Calculated properties

With PBEsol ΔSCF on r2SCAN+rVV10 geometries, we obtain for a surface Hf atom (bonded to 6 O, and to I of the adsorbate; 1.9 Å below the adsorbate-free surface's top heavy atom; one of 2 alike) beside the adsorbed product of the step O-H* + HfI4 → O-HfI3* + HI on hydroxylated monoclinic HfO2(-111), with 2.3 terminal OH and 2.3 bridging OH per nm² (coverage 0.76 per nm²) (remark: its lab check passed, but had no case like this; the product may have lower forms; less sure for a transition metal in a compound) a Hf 4f7/2 binding energy shift relative to the substrate peak of 0.01 eV. Calculations on a Hf atom (in C6H16HfN2; bonded to 2 N, and to 3 O of the surface) of reacted Hf(NEtMe)4 (split into C6H16HfN2 (on O and Si) and 2 × C3H8N (on Si)) on dried amorphous SiO2, with strained, exposed Si and 1.4 free OH per nm² (coverage 0.69 per nm²) with r2SCAN ΔSCF on r2SCAN+rVV10 geometries (remark: not checked against measurements; one small patch, and a learned potential made the glass; the surface is metastable, as it has a lower form; other products may be lower; less sure for a transition metal in a compound) yield a hafnium 4f7/2 photoemission binding-energy shift ΔEb, referenced to Hf bound to 4 N in tetrakis(ethylmethylamino)hafnium gas of 1.22 eV, an initial-state part of the Hf 4f7/2 shift (relative to Hf bonded to 4 N in gaseous Hf(NEtMe)4) of 1.52 eV and a final-state (screening) part of the Hf 4f7/2 shift (relative to Hf bonded to 4 N in gaseous Hf(NEtMe)4) of -0.30 eV.